crystal; space group; system; functional; remark; result; expt.
Ag3PtAu2; C2, no. 5; -; PET-OMat-S (machine-learned potential); -; "Voigt–Reuss–Hill shear modulus 29.89 GPa; VRH-averaged elastic modulus E 83.10 GPa; highest Γ-point phonon frequency of the simulation cell 165.1 cm^-1; mixing enthalpy with respect to C2/c Ag2Au and C2/c Pt2Au -11.97 meV atom⁻¹; Poisson's ratio from the Hill-averaged bulk and shear moduli 0.390; polycrystalline longitudinal elastic wave velocity vl 3.370 km/s"; -
scheelite strontium tungstate; I41/a, no. 88; neutral vacant W site (Va_W), 24 atoms/cell; DFT (PBE); -; "total spin moment ms of the cell 6 μ_B; largest atomic spin magnetic moment 1.484 μ_B"; -
Ni2B (dinickel boride); I4/mcm, no. 140; (101) surface, 8.1 Å thick film; DFT (PBEsol); -; calculated band gap Eg 0.00 eV; bulk Ni2B (I4/mcm): band gap = 0 eV (metallic, no gap)
Au2CuSn3; P63/mmc, no. 194; Ga-on-Au substitution (Ga_Au), doped with 25% gallium; DFT (PBEsol); doubtful; density of states within about 0.4 eV of the Fermi energy 0.400 states/eV per atom; -
RhPb2; I4/mcm, no. 140; (101) surface, 11.0 Å thick film; DFT (PBE); -; density of states within about 0.2 eV of the Fermi energy 0.628 states/eV per atom; -
ZnGeBr6; R3; -; PBE+D3(BJ); -; V/N 27.6 Å³ per atom; -
Mg2SO; P4/mmm, no. 123; -; B3LYP; -; calculated band gap Eg 4.83 eV; -
CsFe2SiAs; I4mm, no. 107; (100) surface, 3.7 Å thick film; DFT (PBE); -; "density of states within about 0.2 eV of the Fermi energy 1.062 states/eV per atom; spin polarization P close to the Fermi level -23.03 %; largest atomic spin magnetic moment 2.459 μ_B"; -
HfZrN2Cl2; -; neutral N vacancy (next to 3 Hf and 1 Zr) in a sheet, 24-atom cell; DFT (PBEsol); -; "height difference Δz between the highest and lowest atoms 6.181 angstrom; mean radial shift ⟨Δr⟩ of the defect's first neighbours (negative if inward) 0.013 angstrom; greatest distance moved by any host atom 0.117 angstrom"; -
GaAl5N6; P31m; (10-10) surface, 14.1 Å film; PBE0@PBE; -; electron affinity (EA) 2.28 eV; -
ordered In0.5Ga0.5N; P-4m2, no. 115; neutral vacant Ga site (Va_Ga), -0.5% biaxial epitaxial strain on (001) (ordered-phase indexing), 32-atom simulation cell; DFT-LDA; -; "total spin moment ms of the cell 2.975 μ_B; largest atomic spin magnetic moment 0.621 μ_B"; -
MoSeTe; P3m1; sheet, 2 layers; PW91; doubtful; electron affinity (EA) 4.70 eV; -